When the reaction CH3OH* → CH2OH* + H* on Ru(10-15) precovered with 1.8 acac per nm² (1.69 nm² cell, acac: acetylacetonate) is calculated with optB88-vdW//rev-vdW-DF2 (remark: the same calculation in rev-vdW-DF2 missed its lab check on clean surfaces' barriers; the clean surface's cell may differ in width), the coverage-induced shift of the transition-state energy from its clean-surface value, both relative to the gas phase is 0.05 eV. We ran HSE06 on the Si_2O≡Si• dangling bond with added CH3, near the HfO2/Si(001) interface (0.5 Å into the silicon from its upper (001) interface with HfO2 (interface 1)) (remark: one site in one model; the site was built around H, so may be tight; a lower structure may be missing; not checked against measurements) and found that its CH3 binding energy (positive = bound) vs. the free radical, charge state 0 before and after is 2.80 eV, its CH3 removal energy to a free CH3 radical with E_F at the silicon valence-band maximum is 2.51 eV, its E_b relative to an isolated CH3 radical (positive if bound), E_F at midgap of Si is 2.80 eV and its energy to remove the bound CH3 as a free radical, with E_F at the CBM of Si is 2.70 eV. When S substituting for N paired with a N vacancy defect in wurtzite aluminum nitride (charge -2, atom: S with 4 Al at 2.20 to 2.34 Å, part of the defect) is calculated with r²SCAN (remark: leaves out electrons in basins with no nucleus), the ground-state Bader charge of S is -1.74 e. When K solute in Nb4N3 (space group I4/mmm) (chemical potentials bounded by the elemental phases or spontaneous vacancy formation, competing compounds not considered) is calculated with optB86b-vdW on r2SCAN geometries (remark: the same calculation in r2SCAN missed its lab check; this route is in doubt), the equilibrium activation energy for diffusion by the Nb vacancy mechanism, relative to its most stable site (Nb-rich limit) is 5.42 eV and the activation energy for Nb-vacancy-mediated diffusion at equilibrium under N-rich conditions, referenced to the most stable site is 3.41 eV. When Hf randomly substituted for Al in RuAl (ruthenium aluminide) (space group Pm-3m) (6% of Al sites, equivalent to 2.8 per 100 total lattice sites) is calculated with LDA on PBEsol geometries, the electronic density of states at the Fermi energy, N(E_F) is 0.80 states/(eV atom). When interstitial Nb in amorphous TiB2 (relaxed from the largest voids, site-averaged) is calculated with RPBE on r2SCAN geometries (remark: not checked against measurements; a learned potential made the glass; the glass settled further at some sites; an estimate, as the glass settled further at some sites), the heat of solution relative to bulk Nb is -1.05 eV. We ran DD-PBE0 on HSE06 geometries on a substitutional Ge atom paired with a substitutional S atom in diamond cubic silicon (charge +1, spin 1/2, about C3v symmetry, nucleus: S with 3 Si at 2.34 Å, part of the defect, 2.87 Å from the atom with the most spin) and found that its e²Qq/h of ³³S is 14.3 MHz and its N↑ − N↓ in the atom's Voronoi cell is 0.052 electrons. We ran PBE0-D3(BJ)//ωB97X-D3(BJ) on the reactant complex of the gas-phase protolysis Cu(dmap)2 + H2O2 → Cu(dmap)(OOH) + Hdmap (doublet; Hdmap: 1-dimethylamino-2-propanol, dmap: 1-dimethylamino-2-propoxide) (remark: not checked against measurements) and found that its enthalpy minus the summed enthalpies of the isolated reactants, all at 298 K is -62.0 kJ mol⁻¹. When the aqueous cleavage of the Si-Ge bond of SiH(GeH3)2-GeH3 (a cluster model of SiGe) by F⁻ with NH4⁺ (3 further explicit waters, etchant at 1 mol/L, its parts already together, associative path) is calculated with ωB97M-V/SMD//B3LYP-D4 (remark: this method missed its lab check; no saddle was found, so a constrained structure stands in for it; in ωB97M-V/SMD it lies below a neighboring minimum, so is no barrier from that side), the ΔG‡(TS1) vs. separated reactants (Si–F formation, 25 °C) is 54.7 kJ mol⁻¹. When the etch step (*N)2SiF2 + HF(g) + H2O(g) → (*N)SiF3 + *NH + H2O(g) (HF breaking the Si-N back bond, with H2O as the proton's relay; once the site has reacted with 1 HF) on NH2/NH-terminated β-Si3N4(10-10) (4.5 NH2/nm², 4.5 NH/nm²) (1.32 nm² supercell) is calculated with r2SCAN+rVV10, the final-state length of the newly formed Si–F bond is 1.65 angstrom and the final-state length of the newly formed N–H bond is 1.01 angstrom. When Mg substituting for In paired with a P-on-In antisite in ZB indium(III) phosphide (charge 0, spin 1/2, about C1 symmetry, nucleus: Mg with 4 P at 2.50 to 2.64 Å, part of the defect, 4.78 Å from the atom with the most spin) is calculated with PBEsol on HSE06 geometries, the ²⁵Mg nuclear quadrupole coupling constant is 4.64 MHz and the N↑ − N↓ in the atom's Voronoi cell is 0.002 electrons. When gaseous PdMe2(PMe3) (name: dimethyl(trimethylphosphine)palladium) is calculated with G0W0@ωB97X-D3(BJ)//ωB97X-D3(BJ) (remark: not checked against measurements), the BE of occupied level 7 (levels counted from the highest, degeneracies grouped) is 12.3 eV, the BE of occupied level 8 (levels counted from the highest, degeneracies grouped) is 12.6 eV, the BE of occupied level 9 (levels counted from the highest, degeneracies grouped) is 13.5 eV, the BE of occupied level 10 (levels counted from the highest, degeneracies grouped) is 14.1 eV, the BE of occupied level 11 (levels counted from the highest, degeneracies grouped) is 14.6 eV and the BE of occupied level 12 (levels counted from the highest, degeneracies grouped) is 15.3 eV. We ran r²SCAN on an O atom (bonded to 3 Ga; 2.73 Å from the defect) at an O vacancy (charge 0; the missing O was bonded to 3 Ga; nearest metals Ga at 1.5 Å, Ga at 1.6 Å, Ga at 2.1 Å, Ga at 3.6 Å and Ga at 3.7 Å) in amorphous gallium zinc oxide with an atomic Ga:Zn ratio of 5:1 (remark: such values missed their lab check; a learned potential made the glass) and found that its ¹⁷O quadrupole coupling constant (C_Q) is 5.42 MHz and its electric-field-gradient (EFG) asymmetry η is 0.68. When the aqueous oxidation of the Si-Ge bond of SiH(GeH3)2-GeH3 (a cluster model of SiGe) by peracetic acid with HF (3 further explicit waters, etchant at 1 mol/L, its parts already together, one-step oxidation) is calculated with r2SCAN-D4/SMD//B3LYP-D4 (remark: this method missed its lab check), the Gibbs free energy of the reactant complex relative to the separated reactants at 25 °C is 21.2 kJ mol⁻¹, the activation Gibbs energy ΔG‡ with respect to separated reactants, Si–O and Ge–O bonds forming, Si–Ge and O–O bonds breaking, 2 H transfers, 25 °C is 78.7 kJ mol⁻¹ and the Gibbs free energy change from the separated reactants to the product complex at 25 °C is -379.8 kJ mol⁻¹. We ran ωB97M-V/SMD//B3LYP-D4 with no outer waters on aqueous [GeF(H2O)2]⁺ (trigonal pyramidal, singlet) and found that its orbital energy of the HOMO is -10.818 eV, its LUMO eigenvalue (state may have diffuse character) is 0.732 eV, its continuum-model energy of solvation is -349.7 kJ mol⁻¹ and its dipole moment (origin at the center of mass) is 9.63 D. When an O atom (in C5H7O2; bonded to C, and to Y of the surface) of reacted acetylacetone (enol) (split into C5H7O2 (on Y) and H (on O)) on C-type (bixbyite) Y2O3(111) without adsorbates (θ = 0.52 nm⁻²) is calculated with PBEsol ΔSCF on r2SCAN+rVV10 geometries (remark: not checked against measurements; other products may be lower), the O 1s core-electron binding energy (CEBE) shift referenced to O attached to C in an isolated Hacac molecule is -0.71 eV. When the dissociation of Al(CH3CH(CH2)CH3)F2* into Al(CH3CH(CH2)CH3)F* and F* on Al-terminated Ni2Al3(10-11) is calculated with rev-vdW-DF2 (remark: this method puts whole depositions too far uphill), the reaction energy E_rxn, non-interacting separate adsorbates is 0.37 eV. When C at an interstitial site of the asymmetric (1 -5 5)/(-7 -1 1) grain boundary (Σ17, 61.9°) in fluorite CoSi2 (rank 97 among 107 sites, lowest MLIP energy first, solute density 0.99 nm⁻²) is calculated with PBEsol (remark: not checked against measurements), the E(segregated) − E(most stable site in bulk CoSi2) is 1.50 eV. When Si on C's site near the interface of SiO2 on the polar faces of 4H-SiC (model 3) (5.8 Å into the 4H-SiC from interface 2, the C face, (000-1), of 4H-SiC against SiO2, at a site bonded to 4 Si) is calculated with HISS (remark: one site in one model; one charge is only metastable; the same calculation in HSE06 missed its lab check), the thermodynamic charge-state transition energy (+2/+1) measured from the valence band top of 4H-SiC is -0.22 eV. We ran binary-encounter-Bethe (BEB) theory on G0W0 levels//ωB97X-D3(BJ) on gaseous Ru(C2H4)(CO)2 (name: dicarbonyl(ethylene)ruthenium) (remark: not checked against measurements) and found that its peak electron-impact TICS is 18.6 Å² and its electron energy E_max at peak ionization cross section is 78 eV. We ran B3LYP-D4/C-PCM on the sixth transition state in the aqueous cleavage of the Si-O bond of Si(NH2)2(OH)-OSiH3 (a cluster model of silicon oxynitride) by water (helped by NH3) (3 further explicit waters, etchant at 1 mol/L, associative path; at this point: Si-O breaks) and found that its Si-O bond distance (bond to the leaving group) is 2.730 angstrom and its absolute value of the imaginary frequency is 105 cm-1. When interstitial Ag in amorphous InGaZnO4 (Fermi level in the centre of the gap) is calculated with HSE06 on r2SCAN geometries (remark: not checked against measurements; a learned potential made the glass), the most stable charge state is 1 e. We ran rev-vdW-DF2 on the band of the Mo-O stretch of O bonded to Mo (the lower in wavenumber of 2 such; one mode per cell) at the reacting site after the step O-SiMe3* + MoO2Cl2 → O-MoO2Cl* + SiMe3Cl (earlier: SiMe3(NMe2) binds at O-H and loses NMe2 as HNMe2) on low-cristobalite SiO2(101) (single-silanol coverage: 4.9 nm⁻²) (1.6 nm² supercell) (remark: such values missed their lab check in r2SCAN+rVV10; the product may have lower forms) and found that its ω_harm is 941 cm-1. We ran r2SCAN+rVV10//rev-vdW-DF2 on the reaction Rh(cod)(Cp)* → Rh(cod)* + (Cp)* on Rh(211) precovered with 11.2 H per nm² (1.78 nm² cell, cod: 1,5-cyclooctadiene) (remark: the same calculation in rev-vdW-DF2 missed its lab check on clean surfaces' barriers; an adsorbate's ring lies on the surface, and has nearly left its metal; the barrier may be too high, as the path starts above the reactants' lowest state; the slab's lower magnetic state isn't used) and found that its intrinsic activation energy of the surface step, from the adsorbed reactant is 0.89 eV.